First-principles data

InVO4 in Cmcm by PBEsol+DMFT => largest lasting magnetic moment of any d shell in the paramagnetic regime 0.000 μ_B, max. instantaneous d moment 1.478 μ_B
ordered InSeBr0.5I0.5 in Cm by r2SCAN+D4 (remark: doubtful) => harmonic average of the effective mass of holes over crystal directions 0.611 m_0
Ge2P3N in P21 by r²SCAN => D(E) averaged from about 0.4 eV below to about 0.4 eV above EF 0.133 states/eV per atom
Mn4BC in I422 by SevenNet-l3i5 (machine-learned potential) (remark: without LO-TO splitting) => highest Γ-point phonon frequency 536 cm⁻¹